DFT results

Si2GeO6 (C222) by r2SCAN+rVV10 (remark: doubtful: it includes the strain energy of another functional's geometry) → energy relative to the composition-weighted average of SiO2 and GeO2 in their P6222 forms 4.328 meV atom⁻¹